We ran HSE06 on Ag<sub>2</sub>SbXeF<sub>11</sub> (C2/c) and found that its calculated bandgap energy is 1.16 eV.

When Sr<sub>3</sub>As<sub>4</sub>O<sub>12</sub>Br<sub>2</sub> (R-3) is calculated with r2SCAN+rVV10, the incompressibility is 67 GPa.

We ran r2SCAN+DMFT on the frontier bands at 600 K, paramagnetic on NbSiSe3 (R-3) (bands: r2scan, kelvin: 600) and found that its calculated electronic gap of the paramagnetic phase from dynamical mean-field theory applied to the frontier bands is 0.0 eV and its long-lived local moment along one axis from paramagnetic DMFT on the frontier bands is 0.9 μB.

When Mg<sub>3</sub>MoN<sub>4</sub> (P-6m2) is calculated with a fit to the RPA's screening (on r2SCAN's bands), the inverse screening length is 1.42 Å⁻¹.